First-principles data

According to PET-OMat-S (machine-learned potential), HfAuAg2 (I4/mmm) has a formation enthalpy of -0.2 eV atom⁻¹. According to r2SCAN, hexagonal lithium zinc phosphide (P6₃mc, no. 186) has a formation enthalpy of -0.6 eV atom⁻¹. According to HSE06, trigonal Ca₂Cu₃ (P3̄m1, no. 164) has a formation enthalpy of -0.1 eV atom⁻¹. According to LDA, Pt5PdSi3 (Amm2) (remark: doubtful: it includes the strain energy of another functional's geometry) has a formation enthalpy of -0.7 eV atom⁻¹. At the r2SCAN level, monoclinic La₆SSb₃Se₂ (C2/m, no. 12) shows a formation enthalpy of -1.9 eV atom⁻¹. According to HSE06+D3(BJ), monoclinic Pt₃Se₄Te₂ (Cm, no. 8) (remark: doubtful: it includes the strain energy of another functional's geometry) has a formation enthalpy of -0.5 eV atom⁻¹. According to HSE06, tetragonal CsRb₃S₂ (P4̄m2, no. 115) (remark: doubtful: it includes the strain energy of another functional's geometry) has a formation enthalpy of -1.1 eV atom⁻¹. According to r2SCAN, tetragonal Sc₃Zn (I4/mmm, no. 139) has a formation enthalpy of -0.1 eV atom⁻¹. At the PBEsol level, Sr2LuAgF8 (I4/mmm) shows a formation enthalpy of -3.5 eV atom⁻¹. At the HSE06 level, AlRu2B2 (P4/mbm) shows a formation enthalpy of -0.5 eV atom⁻¹. At the SevenNet-0 (machine-learned potential) level, monoclinic Au₂BaP₆Si₄Sr (Pm, no. 6) shows a formation enthalpy of -0.5 eV atom⁻¹. According to r2SCAN, monoclinic AsSb₃Si₂Zn₂ (C2, no. 5) has a formation enthalpy of -0.1 eV atom⁻¹. At the PBEsol level, rhombohedral Hg₃PbS₂Te₂ (R3m, no. 160) shows a formation enthalpy of -0.1 eV atom⁻¹. At the PBEsol level, monoclinic Mg₆SSe₂Te₃ (Pm, no. 6) shows a formation enthalpy of -1.0 eV atom⁻¹. At the HSE06 level, tetragonal Al₂GaTi (I4/mmm, no. 139) shows a formation enthalpy of -0.4 eV atom⁻¹. According to PBEsol, GaIn2Sb3 (P3m1) has a formation enthalpy of -0.1 eV atom⁻¹.